DFT results

Within PBE+D3(BJ), orthorhombic ordered W0.5Mo0.5Se2 (Pmmn) (+0.5% uniaxial strain parallel to [010]) (remark: without LO-TO splitting) is found to have a highest optical phonon frequency at Γ of 339 cm^-1.